First-principles data

We ran PBEsol on Mg<sub>2</sub>SiGeAs<sub>4</sub> (I-4) and found that its atomic volume is 23.9 Å3/atom.
When HfTiBS (P6<sub>3</sub>mc) is calculated with PBEsol+DMFT, the theoretical E<sub>g</sub> is 0.00 eV.
When ZrPbO<sub>4</sub> (I-4m2) is calculated with RPA@r2SCAN (remark: doubtful: the cell and its end members may not have kept one structure), the energy relative to the composition-weighted average of PbO<sub>2</sub> and ZrO<sub>2</sub> in their I41/amd forms is 27.62 meV atom⁻¹.
When LuNbN<sub>2</sub> (P6<sub>3</sub>/mmc) is calculated with HSE06, the theoretical direct gap E<sub>g</sub>,dir is 0.700 eV, the reciprocal of the direction-averaged inverse hole effective mass is 0.103 m₀, the G<sub>H</sub> is 194.9 GPa, the VRH Young's modulus is 470.3 GPa, the elastic modulus C<sub>11</sub> is 516.1 GPa and the elastic modulus C<sub>12</sub> is 147.9 GPa.
We ran evGW@r2SCAN on ScInN<sub>2</sub> (P-3m1) and found that its theoretical E<sub>g</sub> is 1.86 eV.
When CaLiSb (I4/mmm) is calculated with PET-OMAD-S (machine-learned potential), the elastic modulus C<sub>44</sub> is 13.94 GPa, the isotropic Poisson ratio (VRH) is 0.243, the speed of sound (longitudinal, polycrystalline) is 4.143 km s⁻¹, the polycrystalline shear wave velocity is 2.413 km s⁻¹ and the Debye temperature derived from elastic moduli is 271.9 K.
We ran SCAN on Sn<sub>3</sub>Si<sub>5</sub> (P-43m) and found that its atomic volume is 25.0 Å3/atom.
We ran r2SCAN on Hg<sub>3</sub>Se<sub>2</sub>Te (C2) and found that its min. optical phonon freq. at Γ (imag. as negative) is 27.21 cm^-1.
When Zr<sub>4</sub>Ta<sub>4</sub>Se<sub>3</sub>S (I4mm) is calculated with rev-vdW-DF2 (remark: doubtful: it includes the strain energy of another functional's geometry), the heat of formation is -0.89 eV atom⁻¹.
When KAgO<sub>2</sub> (C2/c) (biaxially strained by +1.5% in the (001) plane) is calculated with AM05, the atomic volume is 20.6 Å3/atom.
We ran r2SCAN on Ti3RuAl2N2 (P3m1) and found that its near-Fermi-level density of states (DOS, window half-width ≈ 0.2 eV) is 0.592 states/eV per atom.
We ran MACE-MPA-0 (machine-learned potential) on RhCuAl<sub>3</sub> (I4mm) and found that its min. optical phonon freq. at Γ (imag. as negative) is 90.00 cm^-1.
We ran r2SCAN on InMnVH<sub>6</sub> (P312) (remark: doubtful: the cell isn't fully relaxed) and found that its elastic modulus C<sub>44</sub> is 13.85 GPa, its largest local magnetic moment (spin contribution) is 1.379 μB, its isotropic Poisson ratio (VRH) is 0.273, its speed of sound (longitudinal, polycrystalline) is 3.675 km s⁻¹, its polycrystalline shear wave velocity is 2.055 km s⁻¹ and its Debye temperature derived from elastic moduli is 306.4 K.
We ran PBEsol on Fr2GeCl4 (I4/mmm) and found that its heat of formation is -1.54 eV atom⁻¹.
When Bi₄SOSe₂Cl₄ (Cm, no. 8) (+4.5% axial strain in the [001] direction) is calculated with PET-OMat-S+D3(BJ) (machine-learned potential), the atomic volume is 26.6 Å3/atom.
When CaPbZr<sub>2</sub>O<sub>6</sub> (Imm2) is calculated with MS-B86bl, the atomic volume is 13.9 Å3/atom.
When WMoS4 (R3m) is calculated with r2SCAN+rVV10, the atomic volume is 18.1 Å3/atom.
When Ca<sub>2</sub>P (Pnnm) is calculated with HSE06, the near-Fermi-level density of states (DOS, window half-width ≈ 0.2 eV) is 0.643 states/eV per atom.
When Y<sub>2</sub>PTe (R-3m) is calculated with PET-MAD-S 1.6 (machine-learned potential) (remark: without LO-TO splitting), the maximum zone-center phonon frequency (no LO-TO splitting) is 284 cm^-1.
When MgHg<sub>3</sub>O<sub>4</sub> (P-43m) is calculated with MACE-MPA-0 (machine-learned potential) (remark: without LO-TO splitting), the maximum zone-center phonon frequency (no LO-TO splitting) is 469 cm^-1.
We ran HISS on SnGe<sub>7</sub>Si<sub>4</sub> (P3m1) and found that its atomic volume is 22.4 Å3/atom.
We ran N12-SX on Pb<sub>2</sub>BiNbO<sub>6</sub> (R3) (cell parameters taken from Sn<sub>2</sub>BiNbO<sub>6</sub>) and found that its theoretical direct gap E<sub>g</sub>,dir is 3.641 eV.
We ran HSE06 on Lu2TeS (R3m) (remark: doubtful: the average over energy may be far from the value at the Fermi level itself, and can even change the other way) and found that its near-Fermi-level density of states (DOS, window half-width ≈ 0.2 eV) is 0.135 states/eV per atom.
We ran PBEsol on TaRuP (F-43m) (remark: without LO-TO splitting) and found that its maximum zone-center phonon frequency (no LO-TO splitting) is 290 cm^-1.
When Mg2HfTiO6 (R3) (-1.5% uniaxial strain along [0001]) is calculated with SevenNet-0 (machine-learned potential), the energy difference ΔE with respect to the unstrained lattice is 1.559 meV atom⁻¹ and the uniaxial stress (tension positive) is -2.991 GPa.
We ran vdW-DF2 on MgLa<sub>3</sub>Y<sub>2</sub> (P4/mmm) and found that its heat of formation is -0.01 eV atom⁻¹.
We ran rVV10 on BiSI (C2/m) and found that its min. optical phonon freq. at Γ (imag. as negative) is 36.20 cm^-1.
We ran PBEsol on Pb<sub>3</sub>TeO<sub>4</sub>I<sub>2</sub> (Amm2) and found that its ε(0) is 30.4.
We ran HSE06 on AgSF<sub>6</sub> (Fm-3m) (remark: without LO-TO splitting) and found that its maximum zone-center phonon frequency (no LO-TO splitting) is 599 cm^-1.
When AuFe<sub>2</sub>Zn (P4/mmm) is calculated with r2SCAN, the ρ is 11.21 g/cm3, the average distance from each atom to its closest neighbor is 2.645 Å, the lattice parameter a is 3.740 Å, the unit-cell parameter c is 3.959 Å and the ⟨d<sub>NN</sub>⟩ (Fe site, 12-fold coordination) is 2.697 Å.
When NaMgAs (F-43m) (cell parameters taken from NaMgSb) is calculated with M08-HX, the theoretical E<sub>g</sub> is 2.88 eV.
When Ga<sub>2</sub>AlNAs<sub>2</sub> (I-4m2) (pressurized to 10 GPa) is calculated with r2SCAN, the atomic volume is 16.9 Å3/atom.